First-principles data

Task: estimate the r2SCAN-D4//ωB97X-D3(BJ) result for the gas-phase reaction Ru(dmbd)(CO)2 + Si(NH2)4 → RuH(NHSi(NH2)3)(dmbd)(CO)2 (second reactant: a molecular model of an amino group; surface modeled: silicon nitride; dmbd: 2,3-dimethylbutadiene) (remark: not checked against measurements; part of the path wasn't followed, so the barrier may be higher).
Answer: enthalpy of activation at 298 K (singlet pathway, from separated reactants) 69.6 kJ mol⁻¹